Simulation summary

Calculations on Sr at the Hf position adjacent to Ti at the Hf position in monoclinic hafnium oxide with DFT-HSE06 (remark: the host may rearrange around Sr_Hf–Ti_Hf(0); the host may rearrange around Sr_Hf(0)) yield an E_bind for Sr_Hf^{0} + Ti_Hf^{0} -> (Sr_Hf–Ti_Hf)^{0} (positive if bound) of 0.85 eV.